Calculated properties

Within HSE06, a vanadium atom occupying a Ru lattice site in ruthenium dinitride (Pnnm, #58) (on 1 of 8 sublattice sites) is found to have an electronic density of states near the Fermi level (within about 0.4 eV) of 0.240 states/eV per atom, a spin polarization ratio near the Fermi energy of 3.27 %, a cell spin magnetic moment of 0.750 μB and a max. atomic spin moment m<sub>s</sub> of 1.018 μB. Within optB86b-vdW, cubic antiperovskite Ba<sub>3</sub>SnO (remark: doubtful: it includes the strain energy of another functional's geometry) is found to have a formation energy from the elements of -1.59 eV atom⁻¹. V<sub>Ge</sub> (q = 0) (3-fold site) in C5 Ge2 Si5 (P3m1, #156) (48-atom host supercell, chemical potentials taken from the elemental phases) was studied in PBEsol, where its E<sub>form</sub> equals 5.56 eV. Within r2SCAN, intermetallic BaSrPdAg (F-43m, #216) is found to have a formation energy from the elements of -0.37 eV atom⁻¹. Within PET-OMAD-S+D3(BJ) (machine-learned potential), ordered Sn<sub>0.5</sub>Si<sub>2.5</sub>N<sub>4</sub> (F-43m, #216) is found to have a volume of 8.9 Å3/atom. Within HSE06, a (0001)-oriented intermetallic ZrTi<sub>2</sub>Ni<sub>9</sub> surface (R-3m, #166) (t<sub>film</sub> = 18.7 Å) (remark: doubtful: it includes the strain energy of another functional's geometry) is found to have a surface energy σ of 2.31 J/m². Within HSE06, the (110) surface of Ru2Co2NiSi10 (C2/m) (9.1 Å film) is found to have an electronic density of states near the Fermi level (within about 0.2 eV) of 0.247 states/eV per atom. Within r2SCAN+rVV10, a (100)-oriented Hg1 Li2 Se4 Si1 surface (I-42m, #121) (t<sub>film</sub> = 14.3 Å) (remark: doubtful: it includes the strain energy of another functional's geometry) is found to have a surface energy σ of 0.58 J/m². A sheet of CuF3 (C2/m) (1 layer) was studied in LDA, where its max. atomic spin moment m<sub>s</sub> equals 0.000 μB. Within WC, the (11-20) surface of Pt4Cu3Al3 (P3m1) (4.2 Å film) (remark: doubtful: it includes the strain energy of another functional's geometry) is found to have a surface energy σ of 1.68 J/m². Ru2NiCu (P2/m) was studied in HSE06, where its electronic density of states near the Fermi level (within about 0.4 eV) equals 0.856 states/eV per atom. Within HSE06, calcium nickel oxide (Ca<sub>2</sub>Ni<sub>3</sub>O<sub>8</sub>) (C2/m, #12) is found to have a formation energy from the elements of -1.51 eV atom⁻¹.